DFT results

crystal, system, theory, remark, result
N at a regular Si–Si bond near the interface of SiO2 on Si0.75Ge0.25(001) held at the Si lattice constant by strain, "Si0.75Ge0.25 side of interface 1, d = 1.6 Å", DFT-r2SCAN, one site in one model; the defect moves or rebonds away from this site; not checked against measurements, "binding energy of N relative to a free N atom (positive if bound), charge state +1 before and after binding 7.92 eV; binding energy relative to an isolated N atom (positive if bound) with the Fermi level at the valence band maximum of Si0.75Ge0.25 6.60 eV; E_bind(N) (isolated-atom reference, exothermic positive, EF at midgap of Si0.75Ge0.25) 6.32 eV"
an O vacancy with added N near the interface of amorphous ZrO2 on amorphous SiO2, 1.2 Å into the amorphous ZrO2 from interface 1, DFT-r2SCAN, one site in one model; the defect moves or rebonds away from this site; a lower structure may be missing; includes a wider rearrangement of the stack; an unsure charge correction; not checked against measurements, "energy required to remove the N atom to a free atom, with the Fermi level at the VBM of amorphous ZrO2 6.68 eV"
O vacancy plus N close to the interface between amorphous Al2O3 and a MoS2 monolayer, "1.5 Å deep in a-Al2O3, measured from interface 1", HSE06+D3(BJ), one site in one model; includes a wider rearrangement of the stack; a lower structure may be missing; not checked against measurements, "energy to remove the bound N as a free atom, with EF at the CBM of monolayer MoS2 4.66 eV"
oxygen vacancy with incorporated nitrogen near the interface between amorphous HfO2 and the amorphous SiO2 beneath it, "2.0 Å deep in a-HfO2, measured from interface 1", DFT-r2SCAN, one site in one model; not checked against measurements, "binding energy of N relative to a free N atom (positive if bound), charge state 0 before and after binding 6.29 eV; binding energy of N relative to a free N atom (positive if bound), charge state -1 before and after binding 9.59 eV; energy gain on capture of a free N atom (positive if bound), Fermi level at the a-HfO2 conduction band minimum 9.15 eV"
near-interfacial (V_O + N) defect in the a-Al2O3/bixbyite In2O3(001) heterostructure, "5.2 Å deep in a-Al2O3, measured from interface 1", HISS, one site in one model; a nearby site is lower; a lower state of another sort isn't counted; a lower structure may be missing; the passivant doesn't stay bonded at the defect; includes a wider rearrangement of the stack; its depth differs with its charge; not checked against measurements, binding energy relative to an isolated N atom (positive when bound) with the Fermi level at the valence band maximum of bixbyite In2O3 11.49 eV
an O vacancy with added N near the interface of amorphous Hf0.5Zr0.5O2 on amorphous SiO2, 1.2 Å into the amorphous Hf0.5Zr0.5O2 from interface 1, DFT-HSE06, one site in one model; not checked against measurements, "binding energy of N relative to a free N atom (positive if bound), charge state 0 before and after binding 5.91 eV; energy gain on capture of a free N atom (positive if bound), Fermi level at the a-Hf0.5Zr0.5O2 conduction band minimum 9.23 eV"